First-principles data

Within LAK on r2SCAN geometries, an O atom (bonded to 1 In, 1 Ga and 1 Zn; 2.55 Å from the defect) at interstitial H (charge +1; as a hydroxyl; nearest metals Ga at 2.3 Å, Zn at 2.4 Å, Zn at 2.4 Å, Ga at 2.7 Å and Ga at 3.0 Å) in amorphous multicomponent oxide with In, Ga and Zn cations in a mole ratio of 1:4:1 (remark: such values missed their lab check; a learned potential made the glass) is found to have a ¹⁷O QCC (C_Q) of 5.11 MHz.
An O atom (bonded to 2 In and 2 Zn; 2.72 Å from the defect) at an O vacancy holding one H (charge +1; as H on metal; the missing O was bonded to 1 In and 3 Zn; nearest metals Zn at 1.7 Å, Zn at 2.0 Å, Zn at 2.3 Å, In at 2.8 Å and In at 3.1 Å) in amorphous In-Zn oxide (In:Zn = 1:2) was studied in LAK on r2SCAN geometries (remark: such values missed their lab check; a learned potential made the glass; includes a lasting rearrangement of the glass), where its ¹⁷O QCC (C_Q) equals 2.47 MHz.
An O atom (bonded to 3 Ga and 1 Zn; to 2 Ga and 1 Zn without the defect; 2.07 Å from the defect) at an O vacancy (charge +2; the missing O was bonded to 3 Ga; nearest metals Ga at 2.0 Å, Ga at 2.1 Å, Ga at 2.7 Å, Ga at 2.9 Å and Ga at 3.3 Å) in amorphous Ga-Zn-O with Ga:Zn = 5:1 was studied in HSE06 on r2SCAN geometries (remark: such values missed their lab check; a learned potential made the glass; includes a lasting rearrangement of the glass), where its ¹⁷O QCC (C_Q) equals 5.07 MHz.
An O atom (bonded to 2 In and 1 Ga; 3.34 Å from the defect) at an O vacancy holding one H (charge +1; as H on metal; the missing O was bonded to 1 In and 2 Ga; nearest metals Ga at 1.9 Å, Ga at 2.1 Å, In at 2.2 Å, Ga at 3.6 Å and Ga at 3.6 Å) in amorphous In-Ga oxide (In:Ga = 1:5) was studied in LAK on r2SCAN geometries (remark: such values missed their lab check; a learned potential made the glass), where its ¹⁷O QCC (C_Q) equals 5.85 MHz.
Within r2SCAN, an O atom (bonded to 2 Ga and 1 Zn; 3.45 Å from the defect) at an O vacancy holding one H (charge +1; as H on metal; the missing O was bonded to 3 Ga; nearest metals Ga at 1.8 Å, Ga at 1.9 Å, Ga at 2.8 Å, Ga at 3.5 Å and Ga at 3.7 Å) in amorphous Ga-Zn oxide (Ga:Zn = 2:1) (remark: such values missed their lab check; a learned potential made the glass; includes a lasting rearrangement of the glass) is found to have a ¹⁷O QCC (C_Q) of -5.28 MHz and an EFG asymmetry parameter η of 0.82.
Within HSE06 on r2SCAN geometries, an O atom (bonded to 2 Ga and 1 Zn; 3.00 Å from the defect) at an O vacancy (charge 0; the missing O was bonded to 2 Ga and 1 Zn; nearest metals Ga at 1.6 Å, Zn at 1.7 Å, Ga at 2.8 Å, Zn at 3.0 Å and Ga at 3.2 Å) in amorphous Ga-Zn-O with Ga:Zn = 1:1 (remark: such values missed their lab check; a learned potential made the glass) is found to have a ¹⁷O QCC (C_Q) of 5.22 MHz.
Within HSE06 on r2SCAN geometries, an O atom (neighbours Zn at 2.13 Å (which has 4 O), In at 2.16 Å (6 O), In at 2.16 Å (5 O), In at 2.24 Å (6 O); 1.73 Å from the defect) at an O vacancy (charge +2; the missing O was bonded to 3 In and 1 Zn; nearest metals Zn at 2.0 Å, In at 2.4 Å, In at 2.5 Å, In at 2.6 Å and In at 3.3 Å) in amorphous In-Zn-O with In:Zn = 2:1 (remark: such values missed their lab check; a learned potential made the glass) is found to have a ¹⁷O QCC (C_Q) of 2.58 MHz and an EFG asymmetry parameter η of 0.30.
An O atom (bonded to 2 Ga and 1 Zn; 3.08 Å from the defect) at interstitial H (charge +1; as a hydroxyl; nearest metals Zn at 2.4 Å, In at 2.5 Å, Zn at 2.6 Å, Ga at 2.8 Å and Zn at 3.5 Å) in amorphous multicomponent oxide with In, Ga and Zn cations in a mole ratio of 1:3:2 was studied in LAK on r2SCAN geometries (remark: such values missed their lab check; a learned potential made the glass), where its ¹⁷O QCC (C_Q) equals -2.84 MHz.
Within LAK on r2SCAN geometries, an O atom (bonded to 1 In and 2 Ga at 1.81 to 2.20 Å) in amorphous multicomponent oxide with In, Ga and Zn cations in a mole ratio of 2:3:1 (pristine structure from quench run 6) (remark: such values missed their lab check; a learned potential made the glass) is found to have a ¹⁷O QCC (C_Q) of -3.46 MHz.
Within HSE06 on r2SCAN geometries, an O atom (bonded to 1 In and 2 Ga; 3.83 Å from the defect) at an O vacancy (charge 0; the missing O was bonded to 2 Ga and 1 Zn; nearest metals Zn at 1.6 Å, Ga at 1.7 Å, Ga at 2.3 Å, Ga at 2.8 Å and Zn at 3.7 Å) in amorphous In-Ga-Zn oxide (In:Ga:Zn = 1:2:1) (remark: such values missed their lab check; a learned potential made the glass) is found to have a ¹⁷O QCC (C_Q) of 5.63 MHz.
An O atom (bonded to 2 In and 1 Ga; 2.79 Å from the defect) at an O vacancy holding one H (charge -1; as H on metal; the missing O was bonded to 1 In and 2 Ga; nearest metals Ga at 1.6 Å, In at 1.7 Å, Ga at 2.1 Å, In at 3.5 Å and In at 3.6 Å) in amorphous multicomponent oxide with In, Ga and Zn cations in a mole ratio of 4:1:1 was studied in HSE06 on r2SCAN geometries (remark: such values missed their lab check; a learned potential made the glass; it may ionize in a larger cell; metals trap two of the electrons, and in HSE06 such forms are almost never as stable as charge +1), where its ¹⁷O QCC (C_Q) equals 3.56 MHz.
An O atom (bonded to 2 Ga and 1 Zn at 1.83 to 1.91 Å) in amorphous Ga-Zn oxide (Ga:Zn = 1:2) (defect-free, quenched sample 5) was studied in LAK on r2SCAN geometries (remark: such values missed their lab check; a learned potential made the glass), where its ¹⁷O QCC (C_Q) equals 5.44 MHz.
Within LAK on r2SCAN geometries, an O atom (bonded to 2 In, 1 Ga and 1 Zn; 3.36 Å from the defect) at interstitial H (charge +1; as a hydroxyl; nearest metals Ga at 2.4 Å, Zn at 2.4 Å, Zn at 2.6 Å, In at 2.6 Å and In at 2.7 Å) in amorphous multicomponent oxide with In, Ga and Zn cations in a mole ratio of 3:2:1 (remark: such values missed their lab check; a learned potential made the glass; the sign means little, as η is near 1) is found to have a ¹⁷O QCC (C_Q) of 3.06 MHz.
An O atom (bonded to 3 In; 3.91 Å from the defect) at an O vacancy (charge +2; the missing O was bonded to 2 In and 2 Zn; nearest metals Zn at 2.1 Å, In at 2.2 Å, In at 2.4 Å, Zn at 3.1 Å and In at 3.8 Å) in amorphous multicomponent oxide with In, Ga and Zn cations in a mole ratio of 3:1:1 was studied in LAK on r2SCAN geometries (remark: such values missed their lab check; a learned potential made the glass), where its ¹⁷O QCC (C_Q) equals 4.57 MHz.
Within LAK on r2SCAN geometries, an O atom (bonded to 2 In and 1 Ga; to 2 In and 2 Ga without the defect; 2.67 Å from the defect) at interstitial H (charge +1; as a hydroxyl; nearest metals Ga at 2.4 Å, In at 2.6 Å, In at 2.7 Å, In at 2.9 Å and Ga at 3.1 Å) in amorphous In-Ga-O with In:Ga = 1:2 (remark: such values missed their lab check; a learned potential made the glass) is found to have a ¹⁷O QCC (C_Q) of 4.70 MHz.
Within HSE06 on r2SCAN geometries, an O atom (bonded to 4 In; 2.61 Å from the defect) at an O vacancy holding two H (charge 0; as two H on metals; the missing O was bonded to 4 In; nearest metals In at 2.2 Å, In at 2.2 Å, In at 2.2 Å, In at 2.4 Å and In at 3.7 Å) in amorphous In-Ga-O with In:Ga = 3:1 (remark: such values missed their lab check; a learned potential made the glass) is found to have a ¹⁷O QCC (C_Q) of -3.28 MHz.
Within r2SCAN with semicore states, an O atom (bonded to 2 Ga and 1 Zn at 1.82 to 2.01 Å) in amorphous In-Ga-Zn oxide (In:Ga:Zn = 2:1:3) (defect-free, quenched sample 3) (remark: such values missed their lab check; a learned potential made the glass) is found to have a ¹⁷O QCC (C_Q) of 5.52 MHz.
Within r2SCAN with semicore states, an O atom (bonded to 3 In at 2.07 to 2.15 Å) in amorphous In-Ga-Zn oxide (In:Ga:Zn = 10:1:1) (defect-free, quenched sample 5) (remark: such values missed their lab check; a learned potential made the glass) is found to have a ¹⁷O QCC (C_Q) of 5.00 MHz.
Within HSE06 on r2SCAN geometries, an O atom (bonded to 2 In and 1 Ga; 1.89 Å from the defect) at interstitial H (charge +1; as a hydroxyl; nearest metals In at 2.5 Å, In at 2.7 Å, In at 2.7 Å, In at 2.8 Å and In at 2.9 Å) in amorphous In-Ga-O with In:Ga = 2:1 (remark: such values missed their lab check; a learned potential made the glass) is found to have a ¹⁷O QCC (C_Q) of 4.58 MHz.
An O atom (of a hydroxyl; neighbours In at 2.21 Å (which has 6 O), In at 2.22 Å (6 O), Ga at 2.23 Å (5 O); H at 0.965 Å; 0.96 Å from the defect) at interstitial H (charge +1; as a hydroxyl; nearest metals Ga at 2.6 Å, In at 2.7 Å, In at 2.7 Å, Ga at 3.0 Å and Zn at 3.4 Å) in amorphous form of InGaZnO4 was studied in HSE06 on r2SCAN geometries (remark: such values missed their lab check; a learned potential made the glass; includes a lasting rearrangement of the glass), where its ¹⁷O QCC (C_Q) equals -6.62 MHz and its EFG asymmetry parameter η equals 0.38.
An O atom (bonded to 1 In and 3 Zn; 3.34 Å from the defect) at an O vacancy (charge 0; the missing O was bonded to 1 Ga and 3 Zn; nearest metals Ga at 1.4 Å, Zn at 1.7 Å, Zn at 1.8 Å, Zn at 2.5 Å and Zn at 3.5 Å) in amorphous multicomponent oxide with In, Ga and Zn cations in a mole ratio of 1:3:6 was studied in r2SCAN (remark: such values missed their lab check; a learned potential made the glass), where its ¹⁷O QCC (C_Q) equals 1.13 MHz and its EFG asymmetry parameter η equals 0.28.
Within LAK on r2SCAN geometries, an O atom (bonded to 2 In and 1 Ga at 1.83 to 2.16 Å) in amorphous In-Ga-O with In:Ga = 1:1 (pristine structure from quench run 7) (remark: such values missed their lab check; a learned potential made the glass) is found to have a ¹⁷O QCC (C_Q) of 5.74 MHz.
An O atom (bonded to 3 In and 1 Zn; 3.29 Å from the defect) at an O vacancy (charge 0; the missing O was bonded to 3 In; nearest metals In at 1.8 Å, In at 1.9 Å, In at 2.2 Å, Zn at 3.4 Å and Zn at 3.5 Å) in amorphous In-Zn-O with In:Zn = 5:1 was studied in r2SCAN (remark: such values missed their lab check; a learned potential made the glass; it may ionize in a larger cell; includes a lasting rearrangement of the glass), where its ¹⁷O QCC (C_Q) equals -3.11 MHz and its EFG asymmetry parameter η equals 0.50.
An O atom (bonded to 2 In and 2 Zn at 1.95 to 2.31 Å) in amorphous In-Zn-O with In:Zn = 1:3 (pristine structure from quench run 7) was studied in r2SCAN with semicore states (remark: such values missed their lab check; a learned potential made the glass), where its ¹⁷O QCC (C_Q) equals 1.75 MHz.